DFT results

Compound & Symmetry & Case & Functional & Remark & Result \\
\hline
orthorhombic Pca2_1 Hf0.5Zr0.5O2 with La and Si on 6.25% and 3.12% of the cation sites and compensating V_O on 1.56% of the O sites & - & stress-free, one quasi-random Zr15Hf14La2SiO63 cell & r2SCAN+rVV10 & - & La effective coordination number 6.9; mean bond length at La sites 2.395 Å; Hf effective coordination number 6.5; mean bond length at Hf sites 2.126 Å; Zr effective coordination number 6.6; mean bond length at Zr sites 2.144 Å \\
Na3Hg2 & P42/mnm, No. 136 & r2SCAN structure & r2SCAN + Boltzmann transport with a constant mean free path & this method missed its lab check; the bands' parts of the mean Hall coefficient nearly cancel, so unequal scattering could change even its sign; so anisotropic that a polycrystal's value can lie far from the mean & ordinary RH at 295 K (H ∥ a, low-field limit, negative if electron-like) 0.722 ×10⁻¹⁰ m³/C; ordinary weak-field Hall coefficient at 295 K with the field along the c axis (negative for electron-like carriers) -16.4 ×10⁻¹⁰ m³/C; direction-averaged ordinary low-field Hall coefficient RH at 295 K (negative for electrons) -5.00 ×10⁻¹⁰ m³/C \\
non-crystalline Ga-Zn oxide of metal composition Ga:Zn = 5:1 & - & O atom (bonded to 3 Ga; 3.10 Å from the defect) at interstitial H (charge +1; as a hydroxyl; nearest metals Ga at 2.4 Å, Zn at 2.4 Å, Ga at 2.6 Å, Ga at 3.1 Å and Ga at 3.2 Å) & DFT-r2SCAN & not checked against measurements; a learned potential made the glass; without the cell's charged background, about 0.2 eV higher per unit of positive charge; with the core hole its sign may differ & initial-state O 1s core-level binding energy shift relative to the O average in the defect-free film 0.87 eV; initial-state O 1s core-level binding energy shift relative to the same atom in the defect-free structure 0.21 eV \\
NiSi (nickel monosilicide) & Pnma, No. 62 & suspended (010)-oriented film, 0.83 nm in thickness,, 5 atomic layers & DFT-r2SCAN & - & relaxed interlayer spacing d_1,2 (layers numbered from the top) 1.563 Å; relaxed interlayer spacing d_2,3 (layers numbered from the top) 1.668 Å; relaxed interlayer spacing d_3,4 (layers numbered from the top) 1.668 Å \\
gaseous ZrCl4(OH2)⁺ & - & doublet, cation of: aquatetrachlorozirconium & ωB97X-D3(BJ) & - & widest Cl–Zr–O angle 145 deg \\
RuAl (ruthenium aluminide) & Pm-3m, No. 221 & slip on (110) with slip vector [001] & DFT-r2SCAN & - & slip vector magnitude 2.983 Å \\
zinc blende Al0.75Sc0.25N with P on 8.33% of the anion sites & - & stress-free, one quasi-random Al36Sc12P4N44 cell & HSE06 on r2SCAN+rVV10 geometries & not checked against measurements & ΔE vs. wurtzite (B4) 111.0 meV per formula unit \\
the gas-phase reaction NH3 + cyclo[OSiH2OSiH2] → NH2SiH2OSiH2OH & - & second reactant: a molecular model of a siloxane ring of two Si; surface modeled: silica & CCSD(T)//ωB97X-D3(BJ) & not checked against measurements & enthalpy of the singlet transition state relative to the separated reactants at 298 K 41.7 kJ/mol \\
amorphous SiO2 film surface with an areal OH density of 4.1/nm² & - & reaction O-H* + TaCl5 → O-TaCl4* + HCl, 1.45 nm² cell & optB88-vdW//r2SCAN+rVV10 & r2SCAN+rVV10 missed its lab check on barriers; a lower path may exist; one patch of a glass that a learned potential made; the saddle may be that of another motion; the slab has a lower form & ΔE‡ (from the adsorbed state) 0.70 eV; ΔE‡ relative to the separated reactants -0.48 eV \\
NiAl (nickel monoaluminide) & Pm-3m, No. 221 & slip by 1/2[1-11] on the (110) plane, under 2% compressive biaxial strain in the plane & DFT-r2SCAN & not checked against measurements & unstable stacking energy, atoms relaxed only perpendicular to the fault plane 942 mJ/m²; fraction of the full slip at which the generalized stacking fault energy peaks, relaxed only along the normal 0.6; ideal shear strength (atoms relaxed only normal to the slip plane) 10.89 GPa; generalised stacking fault energy at complete slip, with relaxation restricted to the normal direction 761 mJ/m² \\
monoclinic HfO2 & P21/c & Tc on Hf's site, net spin 2 μB at charge -1 and 1 μB at charge -2 & HISS & this method missed its lab check & (-1/-2) level relative to the valence band maximum 5.55 eV; (-1/-2) level's depth below the conduction band minimum 1.03 eV \\
interstitial H in amorphous In-Ga-Zn-O with an In:Ga:Zn atomic ratio of 2:1:2 & - & mean over sites & DFT-r2SCAN & a learned potential made the glass; not checked against measurements; in r2SCAN it would probably ionise first at some sites & lowest barrier for a single H hop between metal atoms, charge state -1 0.86 eV \\